Calculated properties

When SnHgPb2Te4 (No. 99) is calculated with HSE06, the volume is 32.3 Å³ per atom.

We ran r2SCAN on WS (No. 109) and found that its lowest Γ-point phonon frequency excluding acoustic modes (imaginary reported as negative) is 43.21 cm⁻¹.

We ran PBEsol on ZnMgGeO4 (No. 74) and found that its ⟨ε_∞⟩ is 3.947 and its directionally averaged long-wavelength refractive index is 1.987.

When CuPdPtHf (No. 119) (under biaxial strain of +2.4% in the (001) plane) is calculated with HSE06, the calculated electronic band gap is 0.00 eV.

When PtCoO2 (R-3m) (at 10 GPa) is calculated with rSCAN, the DOS near E_F (about ±0.2 eV) is 0.125 states/eV per atom.

We ran r2SCAN on KAlGeO4 (I-4) and found that its volume is 16.1 Å³ per atom.

When MnK2Cl5Br (No. 107) is calculated with r2SCAN+rVV10, the conduction-band effective mass is 0.67 m_e.

We ran MACE-MPA-0 (machine-learned potential) on AgBO2 (Cc) (remark: doubtful: it relaxed to a cell whose proportions differ from the given one's by over 8%) and found that its Voigt–Reuss–Hill shear modulus is 11.47 GPa, its E_Hill is 30.14 GPa, its Poisson's ratio from the Hill-averaged bulk and shear moduli is 0.314, its aggregate compressional wave velocity V_P is 3.349 km/s, its polycrystalline shear wave velocity is 1.745 km/s and its θ_D from the mean sound velocity is 227.9 K.

When ordered Hg0.6Zn0.4Se0.2Te0.8 (No. 160) is calculated with PET-OMAD-S (machine-learned potential), the C44 is 13.61 GPa, the Poisson's ratio from the Hill-averaged bulk and shear moduli is 0.351, the aggregate compressional wave velocity V_P is 3.001 km/s, the polycrystalline shear wave velocity is 1.439 km/s and the θ_D from the mean sound velocity is 153.7 K.

We ran SCAN on TlCs4F5 (No. 79) and found that its calculated E_g^dir is 5.127 eV.

We ran PET-OMAD-S (machine-learned potential) on InGa4P2As3 (R3m) (at 3 GPa) and found that its volume is 21.8 Å³ per atom.

We ran BEEF-vdW on InMgSrK (No. 216) and found that its DOS near E_F (about ±0.2 eV) is 0.970 states/eV per atom and its ⟨v_F⟩ is 4.657 10⁵ m/s.

We ran HISS on LaGaTeSe (Pmc21) and found that its conduction-band effective mass is 0.41 m_e.

We ran PBEsol on Pd2Ta5 (No. 139) (under biaxial strain of +1.6% in the (001) plane) and found that its volume is 17.0 Å³ per atom.

We ran r2SCAN+rVV10 on ordered Mg0.4Cd0.6Se0.2Te0.8 (No. 160) (under biaxial strain of +0.8% in the (10-10) plane) and found that its volume is 33.0 Å³ per atom.

When PbSnZrBa3O9 (No. 156) is calculated with B1WC, the calculated electronic band gap is 3.14 eV.